Calculated properties

Within PET-MAD, in a cluster expansion on structures that the potential relaxed and DFT didn't, TaRh2B2 (P31) is found to have a critical temperature for disordering predicted by a machine-learned interatomic potential's cluster expansion of 3031 K, a fraction of antisite defects at 1000 K (ML potential cluster expansion) of 0.0 % and a cluster-expansion ordering energy based on a machine-learned interatomic potential of 162 meV per atom. YNi2ScO6 (R3, #146) (pair: Sc Y) was studied in PET-OMATPES, in a cluster expansion on structures that the potential relaxed and DFT didn't, where its critical temperature for disordering predicted by a machine-learned interatomic potential's cluster expansion equals 290 K, its temperature at which the structure becomes fully disordered in a cluster expansion trained on machine-learning potential energies equals 300 K, its fraction of antisite defects at 1000 K (ML potential cluster expansion) equals 50 % and its cluster-expansion ordering energy based on a machine-learned interatomic potential equals 3 meV per atom. TlCa2BiS4 (Cmmm, #65) (pair: Bi Tl) was studied in PET-MAD, in a cluster expansion on structures that the potential relaxed and DFT didn't, where its critical temperature for disordering predicted by a machine-learned interatomic potential's cluster expansion equals 2591 K, its temperature at which the structure becomes fully disordered in a cluster expansion trained on machine-learning potential energies equals 2760 K, its fraction of antisite defects at 1000 K (ML potential cluster expansion) equals 0.0 % and its cluster-expansion ordering energy based on a machine-learned interatomic potential equals 43 meV per atom. Within PET-MAD, in a cluster expansion on structures that the potential relaxed and DFT didn't, LaLuCd2In2 (P3m1, #156) (pair: Cd In) is found to have a critical temperature for disordering predicted by a machine-learned interatomic potential's cluster expansion of 508 K, a temperature at which the structure becomes fully disordered in a cluster expansion trained on machine-learning potential energies of 528 K, a fraction of antisite defects at 1000 K (ML potential cluster expansion) of 50 % and a cluster-expansion ordering energy based on a machine-learned interatomic potential of 23 meV per atom. Within PET-MAD, in a cluster expansion on structures that the potential relaxed and DFT didn't, Ac3RuIr2Sn3 (P-62m, #189) (pair: Ir Ru) is found to have a critical temperature for disordering predicted by a machine-learned interatomic potential's cluster expansion of 1445 K, a fraction of antisite defects at 1000 K (ML potential cluster expansion) of 15.2 % and a cluster-expansion ordering energy based on a machine-learned interatomic potential of 27 meV per atom. ScMg2NbC (P3m1, #156) (pair: Nb Sc) was studied in PET-MAD, in a cluster expansion on structures that the potential relaxed and DFT didn't, where its critical temperature for disordering predicted by a machine-learned interatomic potential's cluster expansion equals 755 K, its temperature at which the structure becomes fully disordered in a cluster expansion trained on machine-learning potential energies equals 800 K, its fraction of antisite defects at 1000 K (ML potential cluster expansion) equals 50 % and its cluster-expansion ordering energy based on a machine-learned interatomic potential equals 21 meV per atom.